Computed values

Compound & Space group & System & Functional & Remark & Maximum zone-center phonon frequency (no LO-TO splitting) [cm-1] \\
\hline
Cd4TeO7 & F-43m & - & SevenNet-l3i5 (machine-learned potential) & without LO-TO splitting & 624 \\
SiGe7 & P-43m & +2% biaxial strain in the (110) plane & DFT (r2SCAN) & without LO-TO splitting & 380 \\